First-principles data

harmonic transition-state theory on RPBE//rev-vdW-DF2 predicts that Si$_{2}$H$_{6}$* → SiH$_{3}$SiH$_{2}$* + H* on the Ni-terminated (100) surface of δ-Ni$_{2}$Si (b < a < c setting) with 5.7 CO/nm² preadsorbed (1.05 nm² cell) (remark: the layer rearranges into a higher form than its reference, and a lower one may exist) has a base-10 logarithm of the per-site reverse rate constant in s⁻¹ at 300 °C and unit coverages of 8.6.

RPBE gives Bi diffusion along the Σ11 [1-10] symmetric tilt boundary with a (113) boundary plane in fcc Rh (remark: the same calculation in r2SCAN missed its lab check) an energy of substitutional Bi above the most favourable Bi configuration there of 0.00 eV and an energy of substitutional Bi paired with an Rh-site vacancy, relative to the lowest-energy Bi state there of 0.49 eV.

HISS predicts that technetium on the zirconium site in baddeleyite (ZrO$_{2}$) (net spin 2 μB at charge -3 and 1 μB at charge -4, in a metastable form at charge -3) (remark: one charge is never the lowest (negative U); one vibration describes it poorly; such values missed their lab check) has an electron–phonon coupling strength (Huang–Rhys factor) in charge state -3, from the geometry of charge state -4 of 51, an energy of the effective phonon mode at charge -3, 1D configuration coordinate for the -3/-4 transition of 27 meV, an electron–phonon coupling strength (Huang–Rhys factor) in charge state -4, from the geometry of charge state -3 of 24 and an energy of the effective phonon mode at charge -4, 1D configuration coordinate for the -3/-4 transition of 30 meV.

HSE06//r²SCAN+rVV10 predicts that the reaction OH(surface) + HCl(g) → Cl(surface) + H2O(g) on α-quartz SiO2(10-10) with 7.6 vicinal silanols per nm², after replacing 5.3 OH per nm² by Cl (1.31 nm² cell) (remark: not checked against measurements) has a mean energy change of the reaction on going from zero to this coverage of 0.49 eV and a coverage-averaged reaction energy, 2.3 nm⁻² → this coverage of 0.46 eV.